Simulation summary

Within r2SCAN with HSE06 band edges, the W₂B/3C-SiC(001) interface (remark: this method failed its lab check) is found to have an electron injection barrier of 0.43 eV and a hole injection barrier of 1.79 eV. the ZrW₂(111)/cubic ZrO₂(111) interface was studied in r2SCAN+rVV10 with HSE06 band edges (remark: this method failed a lab check: a barrier's change between two metals on one substrate), where its electron injection barrier equals 1.00 eV and its hole injection barrier equals 4.00 eV. Pb(110)/phosphorene monolayer was studied in r2SCAN+rVV10 with HSE06 band edges (remark: this method failed a lab check: a barrier's change between two contacts, against spectra), where its electron injection barrier equals 0.429 eV and its hole injection barrier equals 1.089 eV. the WIr₃/Ga₂AsP(001) interface was studied in r2SCAN with HSE06 band edges (remark: this method failed its lab check), where its electron injection barrier equals 0.99 eV and its hole injection barrier equals 0.82 eV. Within r2SCAN with HSE06 band edges, the Au₂Bi/GaAs(110) interface (remark: this method failed its lab check) is found to have an electron injection barrier of 0.69 eV and a hole injection barrier of 0.54 eV. the Ir₃Ge₇(100)/MgO(100) interface was studied in r2SCAN+rVV10 with HSE06 band edges (remark: this method failed a lab check: a barrier's change between two metals on one substrate), where its electron injection barrier equals 3.11 eV and its hole injection barrier equals 3.58 eV. the MoN/GaP(110) interface was studied in r2SCAN with HSE06 band edges (remark: this method failed a lab check: a barrier's change between two contacts on one III–V crystal; this method failed a lab check: a barrier's change between two nitrides or other such compounds on Si or Ge), where its electron injection barrier equals 1.15 eV and its hole injection barrier equals 1.09 eV. Within r2SCAN+rVV10 with HSE06 band edges, the FeNi₃(100)/Sr₃GeO(010) interface (remark: this method failed a lab check: a barrier's change between two metals on one substrate) is found to have an electron injection barrier of 1.02 eV and a hole injection barrier of -0.36 eV. the Sc₃FeC₄/diamond(001) interface was studied in r2SCAN with HSE06 band edges (remark: this method failed its lab check), where its electron injection barrier equals 3.98 eV and its hole injection barrier equals 1.32 eV. Sb(0001)/MoSSe monolayer (S side down) was studied in r2SCAN+rVV10 with HSE06 band edges (remark: this method failed a lab check: a barrier's change between two contacts, against spectra), where its electron injection barrier equals 0.166 eV and its hole injection barrier equals 1.781 eV. Within r2SCAN+rVV10 with HSE06 band edges, the Nb₃Te₄(101̄0)/Si₃Ge(110) [diamond structure (100)] interface (remark: this method failed a lab check: a barrier's change between two metals on one substrate) is found to have an electron injection barrier of 0.70 eV and a hole injection barrier of 0.13 eV. the WSe₂ monolayer–a-Al₀.₇Y₀.₃O₁.₅ interface was studied in r2SCAN with hybrid band edges (remark: a learned potential made the glass; this method failed its lab check), where its conduction band offset (barrier for electrons) equals 1.811 eV and its valence band offset (barrier for holes) equals 3.004 eV. Within r2SCAN with hybrid band edges, the GaN–a-Ta₀.₆Mg₀.₄O₁.₉ interface (remark: a learned potential made the glass; this method failed a lab check: barrier for electrons) is found to have a conduction band offset (barrier for electrons) of 1.849 eV. the NbB₂/Ge(001) interface was studied in r2SCAN with HSE06 band edges (remark: this method failed its lab check), where its electron injection barrier equals 0.56 eV and its hole injection barrier equals 0.09 eV. Within r2SCAN+rVV10 with HSE06 band edges, the Nb₃Te₄(101̄0)/AgGaTe₂(110) interface (remark: this method failed a lab check: a barrier's change between two metals on one substrate) is found to have an electron injection barrier of 0.80 eV and a hole injection barrier of 0.26 eV. amorphous Mg0.5Nd0.5O0.91N0.23 on GaSb was studied in r2SCAN with hybrid band edges (remark: a learned potential made the glass; this method failed its lab check; 4f levels left out), where its conduction band offset (barrier for electrons) equals 1.509 eV and its valence band offset (barrier for holes) equals 1.439 eV.